Calculated properties

| Compound | Space group | Case | Method | Remark | Result |
|---|---|---|---|---|---|
| adsorbed WF6 on amorphous SiO2 at an OH coverage of 4.1 groups per nm² | - | coverage 0.69 per nm², intact | r2SCAN+rVV10 | one small patch, and a learned potential made the glass; the surface is metastable, as it has a lower form; at best metastable, as a reacted form is lower in r2SCAN+rVV10 | substrate deformation energy E_def,sub 0.01 eV; E(adsorbate in adsorbed geometry) − E(relaxed free adsorbate) 0.03 eV; E_int between the deformed adsorbate and surface -0.61 eV; nonlocal correlation contribution to the adsorption energy (dispersion) -0.32 eV |
| β-silicon nitride | P63/m, No. 176 | point defect Au_i, charge -2, spin 1/2, about Cs symmetry, nucleus: Si with 4 N at 1.68 to 1.74 Å, 5.54 Å from the atom with the most spin | r2SCAN on HSE06 geometries | this charge is never the stable one | Voronoi spin population of the atom 0.005 electrons |
| amorphous InGaZnO_x (In/Ga/Zn molar ratio 4/1/1) | - | O atom (neighbours Ga at 1.91 Å (which has 4 O), Zn at 2.04 Å (4 O), In at 2.14 Å (5 O), In at 2.21 Å (6 O); 3.8 Å from the defect) at an O vacancy (charge +2; the missing O was bonded to 2 In, 1 Ga and 1 Zn; nearest metals Ga at 2.3 Å, In at 2.3 Å, In at 2.5 Å, Zn at 2.7 Å and In at 3.6 Å) | r2SCAN ΔSCF | not checked against measurements; a learned potential made the glass; includes a lasting rearrangement of the glass; without the cell's charged background, about 0.2 eV higher per unit of positive charge | oxygen 1s core-level binding energy minus its mean value in the film without defects 0.72 eV |
| Ge(111):H (1 H per top Ge) | - | etch step (*Ge)3GeH + HCl(g) → (*Ge)3GeCl + H2(g) (HCl replacing H), 1.25 nm² cell | HSE06-D3(BJ)//r2SCAN+rVV10 | not checked against measurements | pre-reaction adsorption energy (negative = favorable) -0.18 eV; ΣE(isolated products) − ΣE(isolated reactants) -0.70 eV; E(adsorbed products) − E(separated reactants) -0.75 eV; desorption energy E_des of the volatile product 0.05 eV |
| low-density amorphous InGaZnO4 (4.75 g/cm³) | - | O atom (bonded to 2 Ga and 1 Zn; 2.91 Å from the defect) at an O vacancy (charge 0; the missing O was bonded to 1 In, 1 Ga and 1 Zn; nearest metals In at 1.7 Å, Ga at 1.7 Å, Zn at 2.4 Å, Ga at 3.0 Å and Zn at 3.7 Å) | HSE06 on r2SCAN geometries | such values missed their lab check; a learned potential made the glass | NQCC C_Q for ¹⁷O 5.09 MHz |
| Si(100)-2×1 with the dangling bond of every dimer atom saturated by one Cl | - | etch step (*Si)2(*SiCl)Si• + SF6(g) → (*Si)2(*SiCl)SiF + SF5(g) (the dangling bond taking F from SF6), 1.18 nm² cell | r2SCAN+rVV10 | this method missed its lab check on barriers; semilocal DFT tends to lower or remove radicals' barriers | activation energy from the adsorbed state 0.35 eV; energy of the transition state with respect to the infinitely separated reactants 0.12 eV; reverse barrier height measured from the adsorbed product state 1.88 eV; overall energy barrier (largest increase from any state to a subsequent one, including desorption) 0.35 eV |
| step Ni(CH3CH(CH2)NC(CH3)NCH(CH3)CH3)* → Ni* + CH3CH(CH2)NC(CH3)NCH(CH3)CH3* on the Al/Ni-terminated NiAl(110) surface | - | - | RPBE//rev-vdW-DF2 | the saddle has no imaginary mode on a rigid slab | activation energy from the adsorbed reactant 0.71 eV |
| amorphous HfO2 with 6.7 OH per nm² | - | reaction [C3H7O]* + HfCp(NMe2)3 → NMe2* + [C3H7O]Hf(C5H5)(NMe2)2 (HfCp(NMe2)3 = (cyclopentadienyl)tris(dimethylamido)hafnium) at a full inhibitor layer of isopropanol (bound by iPrOH + OH* → C3H7O* + H2O; 5.0 per nm²), less one molecule per cell,, 1.19 nm² cell | optB88-vdW//r2SCAN+rVV10 | not checked against measurements; from a constrained structure, not a true saddle; one patch of a glass that a learned potential made | energy of the transition state with respect to the separated reactants 3.31 eV; activation barrier from the adsorbed state 4.26 eV |
| Nb3Se4 | P63/m | r2SCAN structure | HSE06 | - | Fermi velocity averaged over the Fermi surface 3.78 ×10⁵ m/s |
| bare W(110) | - | bis(tert-butylimido)bis(dimethylamido)molybdenum adsorbed, 1.48 nm² cell | transition-state theory on optB88-vdW//r2SCAN+rVV10 | not checked against measurements | Arrhenius activation energy of molecular desorption at 250 °C 4.81 eV; lg(k_des/s⁻¹), molecular desorption, T = 150 °C -32.8; lg(k_des/s⁻¹), molecular desorption, T = 250 °C -21.8; lg(k_des/s⁻¹), molecular desorption, T = 350 °C -14.4; lg(k_des/s⁻¹), molecular desorption, T = 450 °C -9.1 |
| β-Ga2O3:F (C2/m, [F] = 9.5×10²⁰ cm⁻³, on 1.67% of O sites) | - | periodic array of neutral dopants, site beside 3 Ga (1 of them tetrahedral), at the undoped r2SCAN lattice, site symmetry m, no spin-orbit coupling | r²SCAN | not checked against measurements; another form is close in energy, and other methods may prefer it | band velocity renormalization v/v_undoped at the Fermi surface (corrected for Brillouin-zone folding) 1; Fermi-surface spectral weight of the unfolded band 98 %; projection of the band onto F atoms at the Fermi surface 0.7 %; site-projected band weight at the Fermi surface (replaced atom, before doping) 0.9 % |
| amorphous Hf2Si2O5N2 network | - | reaction Si-O + HF → Si-F + H-O of one molecule with one Si-O bond, at one 1.63 Å bond picked as typical, with the attacked Si bonded to 1 O and 3 N, and the leaving O to 2 Si at an angle of 132° to the bond | r2SCAN+rVV10 | a learned potential made the glass; the molecule splits at another bond first; the attacked bond doesn't fully break | ZPE correction to ΔE_rxn (relative to the separated gas molecule and glass) 0.10 eV |